Computed values

When an As vacancy decorated with 2 H atoms in the interfacial region of Al2O3 on cation-terminated In0.5Ga0.5As(001) (2.0 Å into In0.5Ga0.5As from interface 1 (cation-terminated top (001) face of In0.5Ga0.5As, in contact with Al2O3)) is calculated with HISS (remark: one site in one model; the passivant doesn't stay bonded at the defect; includes a wider rearrangement of the stack; its depth differs with its charge; the same calculation in HSE06 missed its lab check), the Fermi level position above the In0.5Ga0.5As VBM where the stable charge state changes between +3 and +1 is 0.27 eV.
When an In vacancy near the heterointerface of In0.5Ga0.5As grown pseudomorphically on InP(001) (distance from interface 1 into InP = 6.7 Å, 4 bonds to P) is calculated with HSE06 (remark: one site in one model; a metastable level; the defect moves or rebonds away from this site; not converged with the cell's size; this method missed its lab check), the Fermi level position above the In0.5Ga0.5As VBM where the stable charge state changes between -1 and -2 is 0.35 eV, the (-1/-2) charge transition level below the CBM of In0.5Ga0.5As is 0.17 eV, the Fermi level position above the InP VBM where the stable charge state changes between -1 and -2 is 0.81 eV and the (-1/-2) charge transition level below the CBM of InP is 0.51 eV.